Simulation summary

We ran ωB97M-V//ωB97X-D3(BJ) on the gas-phase dissociation Ta(OEt)3⁻ → Ta(OEt)2 + OEt⁻ (remark: not checked against measurements; a ground state's spin is unsure; the ion is at best metastable) and found that its D(0 K) is 2.74 eV.
We ran r2SCAN with semicore states on a Zn atom (bonded to 4 O at 2.01 to 2.04 Å) in a-GaZnO (Ga:Zn = 2:1) (defect-free, quenched sample 2) (remark: such values missed their lab check; a learned potential made the glass) and found that its C_Q(⁶⁷Zn) is 28.1 MHz.
When the reaction AlCl3(py)* + pyridine(g) → AlCl3(py)2* (py = pyridine) at a top Al atom (originally bonded to 3 O) on bare amorphous Al2O3 surface (1.11 nm² cell) is calculated with r2SCAN+rVV10 (remark: not checked against measurements; a state may be metastable; crowded by its periodic images; one patch of a glass that a learned potential made), the ligand-uptake reaction energy is -0.67 eV.
When the reaction O-[C6H11]* + HfCl4 → O-HfCl3* + [C6H11]Cl at a full inhibitor layer of 3-hexyne (bound by hexyne + H* → C6H11*; 2.7 per nm²), less one molecule per cell, on amorphous TiO2 with 4.1 OH/nm² (1.46 nm² cell) is calculated with r2SCAN+rVV10 (remark: not checked against measurements; one patch of a glass that a learned potential made), the energy of the adsorbed products relative to the separated reactants is -1.01 eV.
When a surface Si atom (bonded to 2 Si and 4 Ti, and to Ru of the adsorbate; 0.1 Å above the adsorbate-free surface's top heavy atom) beside intact adsorbed RuCp2 on TiSi2(001) (Strukturbericht C54, clean surface) (coverage 0.64 per nm²) is calculated with PBEsol ΔSCF on r2SCAN+rVV10 geometries (remark: its lab check passed, but had no case like this; the thin slab distorts; the surface is metastable, as it has a lower form; partly dissociated, with a bond stretched by over 18%), the binding energy Eb of the silicon 2p3/2 level with respect to the Fermi energy after calibration to one experimental line is 99.44 eV and the silicon 2p3/2 core-electron binding energy shift (ΔCEBE) from the same level in the substrate is 0.28 eV.
When the gas-phase dissociative ionization e⁻ + SnCl3(OPh) → SnCl3⁺ + OPh + 2 e⁻ is calculated with ωB97M-V//ωB97X-D3(BJ) (remark: not checked against measurements), the thermochemical onset at 0 K is 10.99 eV.
When interstitial O in amorphous In-Zn oxide (In:Zn = 1:3) (at a site where it rests at charge 0 as a peroxide ion, with O bonded to Zn at 2.08 Å, In at 2.27 Å, and O bonded to Zn at 2.02 Å, Zn at 2.02 Å, Zn at 2.05 Å, Fermi level at the conduction band minimum, against ½O2) is calculated with HSE06 (remark: a learned potential made the glass; not checked against measurements, and a related check on crystals missed; one site in one model; includes a lasting rearrangement of the glass), the defect formation energy, q = -2 is -0.22 eV.
We ran ωB97X-D3(BJ) on the bimolecular gas-phase exchange MoCl4 + SiH2Cl2 → MoHCl3 + SiHCl3 and found that its ΔS_rxn at 298 K and 1 bar is 8.0 J/(mol K) and its ΣZPE(products) − ΣZPE(reactants) is -2.3 kJ mol⁻¹.
When Lu1 Ni2 Si2 [I4/mmm, tetragonal] is calculated with r2SCAN + Boltzmann transport (remark: this method missed its lab check), the electron mean free path λ along a at 295 K, from the ρλ product and the phonon-limited resistivity is 5.57 nm, the λc at 295 K, electron mean free path from (ρλ)_c/ρph,c is 6.48 nm, the current-weighted average electronic mean free path in the a direction at 295 K is 6.66 nm and the current-weighted electron MFP along c at 295 K is 7.41 nm.
When an In atom (bonded to 5 O; to 6 O without the defect; 2.61 Å from the defect) at an O vacancy (charge 0; the missing O was bonded to 3 In and 1 Zn; nearest metals In at 1.8 Å, Zn at 2.4 Å, In at 2.6 Å, In at 2.7 Å and In at 3.0 Å) in a-InZnO (In:Zn = 5:1) is calculated with r²SCAN (remark: not checked against measurements; a learned potential made the glass; it may ionize in a larger cell; with the core hole its sign may differ), the initial-state In 1s core-level binding energy shift relative to the In average in the defect-free film is 0.15 eV and the initial-state In 1s core-level shift (CLS) from the same atom's binding energy in the pristine structure is 0.13 eV.
We ran r²SCAN on an In atom (bonded to 5 O; 2.80 Å from the defect) at an O vacancy holding one H (charge -1; as H on metal; the missing O was bonded to 2 In and 1 Ga; nearest metals Ga at 1.5 Å, In at 1.7 Å, In at 2.3 Å, Ga at 3.8 Å and In at 3.9 Å) in a-In–Ga–Zn–O with cation ratio In:Ga:Zn = 2:1:1 (remark: such values missed their lab check, which had only other elements; a learned potential made the glass; metals trap two of the electrons, and in HSE06 such forms are almost never as stable as charge +1) and found that its ¹¹⁵In quadrupolar coupling constant C_Q is -346 MHz and its EFG tensor asymmetry is 0.38.
When an interstitial atom of Te sitting inside the free-standing GaTe monolayer is calculated with HSE06 (remark: the same atoms are lower as another defect; one charge is never the lowest in HSE06 (negative U); such values missed their lab check), the charge-state transition level (0/-1) referenced to the VBM is 2.41 eV, the charge-state transition level (0/-1) under the CBM is -0.24 eV, the (0/-1) transition level referenced to vacuum is -3.32 eV, the charge-state transition level (-1/-2) referenced to the VBM is 2.10 eV, the charge-state transition level (-1/-2) under the CBM is 0.08 eV and the (-1/-2) transition level referenced to vacuum is -3.63 eV.
We ran r2SCAN+rVV10 on the reaction HfCp(NMe2)3 → Hf(NMe2)3* + C5H5* (HfCp(NMe2)3 = (cyclopentadienyl)tris(dimethylamido)hafnium) on Ru(0001) precovered with one monolayer of H in threefold fcc hollows (1.01 nm² cell) (remark: crowded by its periodic images) and found that its q_Bader of the reacting Ru atom at the transition state is 0.26 e and its q_Bader of the reacting Hf atom at the transition state is 2.35 e.
When the reaction Si-O + H2O → Si-OH + H-O of one molecule with one Si-O bond in fluorosilicate glass (SiOF) with 7% F (modelled as Si36F8O68) (at one 1.62 Å bond picked as typical, with the attacked Si bonded to 4 O, and the leaving O to 2 Si at an angle of 150° to the bond, before the molecule comes) is calculated with r2SCAN+rVV10 (remark: the glass is a bond-switching model), the net charge on the attacked Si by Bader partitioning is 3.28 e and the Bader charge on the leaving O atom is -1.64 e.
We ran ωB97M-V//ωB97X-D3(BJ) on the gas-phase dissociation GeMeI⁻ → GeI⁻ + CH3 (remark: not checked against measurements) and found that its D(0 K) is 2.44 eV.
When a surface W atom (bonded to H and 10 W, and to S of the adsorbate; 0.1 Å above the adsorbate-free surface's top heavy atom) beside reacted PhSH (split into C6H5S (on W) and H (on W)) on bare W(110) (coverage 0.88 per nm²) is calculated with r2SCAN on r2SCAN+rVV10 geometries (remark: other products may be lower), the ground-state Bader charge of W is 0.28 e and the atoms-in-molecules (AIM) charge on W with the core vacancy present and its charge counted is -0.30 e.
When MoCl5 adsorbed on a full inhibitor layer of butanethiol (bound by BuSH + OH* → C4H9S* + H2O; 5.6 per nm²), less one molecule per cell, on Cu2O(100) with 5.6 bridging OH per nm² (a model of copper's native oxide) (1.43 nm² cell) is calculated with HSE06-D3(BJ)//r2SCAN+rVV10 (remark: not checked against measurements; its electronic state is in doubt), the energy of molecular adsorption, with negative values meaning bound is -1.62 eV.
When an O atom (neighbours Ga at 1.79 Å (which has 4 O), Ga at 1.81 Å (5 O); 2.86 Å from the defect) at an O vacancy holding one H (charge -1; as H on metal; the missing O was bonded to 3 Ga; nearest metals Ga at 1.5 Å, Ga at 1.7 Å, Ga at 2.1 Å, Ga at 3.2 Å and Ga at 3.4 Å) in amorphous Ga-Zn oxide (Ga:Zn = 5:1) is calculated with HSE06 on r2SCAN geometries (remark: such values missed their lab check; a learned potential made the glass; metals trap two of the electrons, and in HSE06 such forms are almost never as stable as charge +1), the ¹⁷O quadrupolar coupling constant C_Q is 5.99 MHz and the EFG tensor asymmetry is 0.66.
We ran scalar-relativistic ωB97M-V on an isolated pair of neutral Cd and Ir atoms (lowest electronic state found, relative to the separate atoms) (remark: not checked against measurements; lacks spin-orbit coupling, which matters here) and found that its interaction energy at a separation of 1.8 Å is 8.647 eV, its interaction energy at a separation of 2 Å is 2.763 eV, its interaction energy at a separation of 2.2 Å is 0.462 eV and its interaction energy at a separation of 2.4 Å is -0.462 eV.
When an O vacancy defect in bixbyite diindium trioxide [Ia-3, cubic] (charge +2, atom: O with 4 In at 2.06 to 2.43 Å, 2.8 Å from the defect) is calculated with PBEsol ΔSCF on r2SCAN geometries (remark: such values missed their lab check), the binding-energy shift of the O 1s photoemission peak from its position in the defect-free material is 0.80 eV.
When the reaction 1/2 F2(g) → F(surface) on initially bare diamond(100), with symmetric dimers (2×1), after adsorbing 7.9 F per nm² (1.01 nm² cell) is calculated with HSE06//r2SCAN+rVV10 (remark: r2SCAN+rVV10 missed its lab check on metals; r2SCAN+rVV10's magnetism here may be an artefact), the mean ΔE_rxn from zero up to this coverage is -3.92 eV and the interval-averaged reaction energy (coverage from 4.0/nm² to the current coverage) is -3.91 eV.
We ran PBE0-D3(BJ) on the gas-phase reaction CrO2Cl2 + HF → CrO2FCl + HCl (remark: not checked against measurements) and found that its reaction enthalpy at 298 K is 10.9 kJ mol⁻¹ and its entropy of reaction at 298 K and 1 bar is 7 J/(mol K).
When the breaking of the Si–O linkage by HF in water for phosphosilicate glass modeled as the SiF3-OPO(OH)2 cluster (3 further explicit waters, etchant at 1 mol/L, associative path) is calculated with r2SCAN-D4/SMD//B3LYP-D4 (remark: this method missed its lab check), the effective activation Gibbs energy at 25 °C (maximum rise above the lowest preceding minimum, reactants included) is 36.4 kJ mol⁻¹ and the base-10 logarithm of the per-bond Eyring rate in s⁻¹ at 25 °C and an etchant concentration of 1 mol L⁻¹ is 6.4.
When H at an interstitial site in FeSi-type ruthenium monosilicide is calculated with DD-RSH-CAM (remark: an unsure finite-size correction; spin-orbit coupling matters here, and is left out; a less sure level; may be too deep; this method missed its lab check), the charge-state transition level (+1/0) referenced to the VBM is 0.32 eV and the charge-state transition level (+1/0) under the CBM is 0.15 eV.